{"compound": "BaFe2(P2O7)2", "space_group": "P-1", "method": "r²SCAN+U and HSE06", "static dielectric constant κ": 8.4}
{"compound": "Cr3B7O13Cl", "space_group": "No. 219", "method": "r²SCAN+U and HSE06", "electronic contribution to the dielectric constant": 3.21, "lattice contribution to the permittivity ε_latt": 10.9, "refr. index": 1.79, "birefringence": 0.000, "sub-bandgap reflectance": 0.080, "electronic polarizability [Å³ per formula unit]": 22.5}
{"compound": "La2Fe2O3S2", "space_group": "No. 139", "system": "evaluated at temperature T = 300 K", "method": "DFT-r2SCAN", "median speed of heat-carrying phonons along the highest-κ direction [km/s]": 2.3, "median lifetime of heat-carrying phonons along the direction of highest thermal conductivity [ps]": 2.5}
{"compound": "magnesium orthosilicate", "space_group": "No. 36", "system": "evaluated at temperature T = 600 K", "method": "DFT-r2SCAN", "Λ_median of heat-carrying phonons [nm]": 5.6, "median velocity of the phonons responsible for heat conduction [km/s]": 5.1, "thermal-conductivity-weighted median phonon lifetime [ps]": 1.0}
{"compound": "calcium gallate", "space_group": "No. 40", "method": "DFT-r2SCAN", "average high-frequency dielectric constant ε∞": 3.20}
{"compound": "potassium beryllium oxalate", "space_group": "No. 62", "system": "evaluated at temperature T = 300 K", "method": "DFT-r2SCAN", "upper cut-off frequency enclosing 50% of the integrated spectral thermal conductivity κ(ω) for 100 nm grains [cm⁻¹]": 48, "upper cut-off frequency enclosing 90% of the integrated spectral thermal conductivity κ(ω) for 100 nm grains [cm⁻¹]": 97}
{"compound": "BaNi2(PO4)2", "space_group": "No. 148", "system": "evaluated at temperature T = 600 K", "method": "r²SCAN+U", "upper cut-off frequency enclosing 50% of the integrated spectral thermal conductivity κ(ω) for 100 nm grains [cm⁻¹]": 93, "upper cut-off frequency enclosing 90% of the integrated spectral thermal conductivity κ(ω) for 100 nm grains [cm⁻¹]": 299}
{"compound": "PtS", "space_group": "P42/m", "method": "DFT-r2SCAN", "Froehlich coupling parameter of the electron polaron": 0.076, "electron-polaron binding energy Eb [meV]": 1.5, "electron-polaron mass m_pol [mₑ]": 0.72, "effective longitudinal optical phonon frequency [meV]": 20}